Crystal, Symmetry, System, Theory, Remark, Result
N on C's site near the interface of SiO2 on the polar faces of 4H-SiC, -, "3.9 Å into the 4H-SiC from interface 1, the Si face, (0001), of 4H-SiC against SiO2, at a site bonded to 4 Si", HSE, one site in one model; a metastable level; a charge may be bound only by the small cell; this method missed its lab check, "position of the 0/-1 charge transition level relative to the valence-band maximum of 4H-SiC 3.08 eV; energy of the 4H-SiC CBM above the 0/-1 transition level 0.05 eV; (0/-1) charge transition level above the a-SiO₂ VBM 5.21 eV; E_C − E_t (0/-1, a-SiO₂) 2.27 eV"
missing O atom with N added near the Al₂O₃/4H-SiC(0001) interface, -, "0.8 Å into the amorphous Al2O3 from interface 1, the Si face, (0001), of 4H-SiC against Al2O3", r²SCAN, one site in one model; includes a wider rearrangement of the stack; not checked against measurements, "N binding energy at fixed charge state q = 0 (free-atom reference, positive = bound) 5.90 eV; energy gain on capture of a neutral N atom from vacuum (Fermi level at the centre of the 4H-SiC gap, positive if exothermic) 6.63 eV; N binding energy E_b (free-atom reference, positive if bound, E_F at the 4H-SiC CBM) 7.93 eV"
monoclinic ZrO2, P21/c, "Si on Zr's site next to interstitial O, charge -1, spin 1/2, about C1 symmetry, nucleus: Zr with 7 O at 2.08 to 2.21 Å, 3.28 Å from the atom with the most spin", DD-PBE0 on HSE06 geometries, this charge is never the stable one, ⁹¹Zr quadrupole coupling constant C_Q 32.8 MHz; site spin magnetisation (Voronoi-cell integration) -0.001 electrons
β-Ga2O3, C2/m, "Ti on Ga's site next to a vacancy of Ga, charge -2, on the Ga site with 4 O at 1.84 to 1.87 Å, atom: Ti with 6 O at 1.92 to 1.99 Å, part of the defect", r²SCAN ΔSCF, "such values missed their lab check, which had only other elements", Ti 2p core-level binding energy shift relative to substitutional Ti on the Ga site in charge state +1 -1.67 eV; Ti 2p initial-state CLS vs. Ti_Ga (q = +1) -1.79 eV; core-hole screening contribution to the Ti 2p binding-energy shift with respect to substitutional Ti_Ga with charge +1 0.12 eV
amorphous In-Zn oxide (In:Zn = 5:1), -, "In atom (with a share of the trapped electrons; neighbours O at 2.10, 2.25, 2.25, 2.44 and 2.44 Å; nearest metal In at 2.78 Å; 3.85 Å from the defect) at interstitial H (charge -1; as a hydroxyl; nearest metals In at 2.7 Å, In at 2.7 Å, In at 2.9 Å, In at 3.3 Å and In at 3.3 Å)", r²SCAN ΔSCF, "not checked against measurements; a learned potential made the glass; metals trap two of the electrons, and in HSE06 such forms are almost never as stable as charge +1; includes a lasting rearrangement of the glass; without the cell's charged background, about 0.2 eV higher per unit of positive charge", core-electron binding energy shift ΔCEBE of In 3d from the In mean in the defect-free film -0.13 eV
amorphous oxide of In and Zn in the atomic ratio 1:5, -, "O atom (bonded to 4 Zn; 3.06 Å from the defect) at an O vacancy holding one H (charge +1; as H on metal; the missing O was bonded to 1 In and 3 Zn; nearest metals In at 2.0 Å, Zn at 2.1 Å, Zn at 2.3 Å, Zn at 3.1 Å and Zn at 3.2 Å)", r²SCAN, such values missed their lab check; a learned potential made the glass, oxygen-17 quadrupolar coupling C_Q 1.75 MHz; asymmetry parameter η of the electric field gradient tensor 0.84
second transition state (TS2) in the mechanism by which HF cleaves the Si–Ge bond of Si(OH)₃-Ge(GeH₃)₃ (a cluster representing SiGe) in water, -, "3 further explicit waters, etchant at 1 mol/L, associative path; at this point: Si-Ge breaks", ωB97M-V/SMD//B3LYP-D4, -, Si–Ge(leaving group) Wiberg bond index 0.36; IAO-derived charge of the silicon center 1.86 e; q_IAO(leaving Ge) -0.42 e
"hafnium-doped Zn₂SnO₄ (P₄₁₂₂) (Hf on 3.12% of Zn sites, 7.7 × 10²⁰ Hf atoms per cm³)", -, "periodic array of neutral dopants, site beside 6 O, at the undoped r2SCAN lattice, no spin-orbit coupling", TASK on r²SCAN geometries, not checked against measurements, "E_F − E_C (rigid-band approximation, undoped host at the same electron concentration) 1.286 eV; density of states at E_F with the host bands unperturbed and E_F shifted to give the same electron concentration 2.3e+21 per eV per cm³"
β-trisilicon tetranitride, -, "P–P defect pair (P(Si)–P(Si)), net spin 0 μB at charge 0 and 1 μB at charge -1", r²SCAN, it has rearranged away from the named sites; one charge is never the lowest (negative U); such energies were too low in their lab check, "vertical optical transition energy for electron ionization at q = -1 2.85 eV; vertical transition energy for radiative hole capture, initial charge state -1 2.14 eV"
amorphous In-Ga-Zn-O (In:Ga:Zn = 10:1:1), -, "In atom (bonded to 6 O; to 5 O without the defect; 3.12 Å from the defect) at interstitial H (charge +1; as a hydroxyl; nearest metals In at 2.8 Å, In at 2.9 Å, In at 2.9 Å, In at 3.0 Å and In at 3.0 Å)", r²SCAN, "such values missed their lab check, which had only other elements; a learned potential made the glass; includes a lasting rearrangement of the glass", ¹¹⁵In NMR quadrupolar coupling parameter C_Q -219 MHz; asymmetry parameter η of the electric field gradient tensor 0.62
corundum (aluminum(III) oxide), -, "interstitial W atom (Wᵢ), net spin 1 μB at charge +1 and 0 μB at charge 0", HISS, "such barriers missed their lab check, and real ones can be far lower", "classical electron-capture energy barrier from the crossing of the configuration-coordinate curves, initial charge +1 0.36 eV; Marcus barrier for electron capture in charge state +1 0.34 eV"
LaCl3(10-10), -, "reaction La(NH2)2* + Cl* + NH3(g) → La(NH2)3* + HCl(g) at a top La atom (originally bonded to 8 Cl), 1.96 nm² cell", RPBE//r²SCAN+rVV10, not checked against measurements; a state may be metastable, ΔE of ligand uptake 1.59 eV
subsurface interstitial N under the Pt(111) surface, -, "the most weakly bound atom of an adsorbed layer of 10.6 N atoms/nm² (5 per cell), with the others left on the surface, most stable site up to 2.15 Å deep", rev-vdW-DF2, "this method missed its lab check on pure metals; reference state: metastable, as a structure with two adatoms bonded lies lower", relative energy (on-surface nitrogen taken as zero) 0.19 eV
Rh (elemental rhodium), Fm3̄m, "in uniaxial strain normal to (110), lateral lattice held", r²SCAN, "run without spin, though a magnetic state lies lower at the highest stress", true stress σ at a tensile strain of 1.2% 5.86 GPa; true stress σ at a tensile strain of 3% 13.3 GPa; true stress σ at a tensile strain of 6% 22.6 GPa; true stress σ at a tensile strain of 9% 28.4 GPa
perovskite cell of 8 CaTiO₃ units with co-substitution of 6 Ca by Sr and 6 Ti by Hf, -, "one quasi-random cell, stress-free, space group P1", DFT-LDA, not checked against measurements, calculated bandgap energy 3.07 eV
the reaction chd* → cyclo[CH2CHCHCHCHCH]* + H* on Mo(110) precovered with 1.7 C6H6 per nm², -, "1.75 nm² cell, chd: 1,3-cyclohexadiene", harmonic transition-state theory on RPBE//rev-vdW-DF2, "may be too fast, as any rise to the separated fragments isn't counted", log10 of the forward rate constant in s⁻¹ at 200 °C 10.6; log10 of the forward rate constant in s⁻¹ at 300 °C 11.0; log10 of the forward rate constant in s⁻¹ at 400 °C 11.3